First-principles data

compound	symmetry	case	method	remark	result
CBiO3	-	sheet	LDA	-	electron affinity 3.26 eV
TiIr5	Cmmm	(100) surface, 7.6 Å film	optPBE-vdW	-	density of states within about 0.2 eV of the Fermi level 1.171 states/eV per atom
WPt9Cu2	P4/mmm	Fe substituting for Cu, 1 in 8	r²SCAN+rVV10	-	density of states within about 0.4 eV of the Fermi level 0.821 states/eV per atom; spin polarisation near the Fermi level -0.13 %; largest spin moment on one atom 3.610 μB
BaYPt2P2	P-3m1	neutral Y-site vacancy (VY), vs. pure elements, 24 atoms/cell	mBEEF	doubtful: it includes the strain energy of another functional's geometry	formation energy 5.55 eV